DFT results

NiEuGe2 [Cmcm] by r2SCAN -> worst-axis resistivity scaling figure of merit ρ0 × λ 27.4 ×10⁻¹⁶ Ω m²
Y2AgIn2 [C2/m] by r2SCAN -> Re εr at 633 nm wavelength -2.2, optical dielectric constant (imaginary part, 633 nm) 11
Mg4LaCa [Imm2] by r2SCAN -> worst-axis resistivity scaling figure of merit ρ0 × λ 22.9 ×10⁻¹⁶ Ω m²
Sm2Ce2C2Br2Cl3 [C2/m] by r2SCAN+rVV10 -> net magnetisation (Sm-4f moments not included) 2.1 μB per formula unit, magnetization μ0M (Sm-4f moments not included) 0.089 T, percentage spin polarisation at EF without the 4f moments of Sm 8.0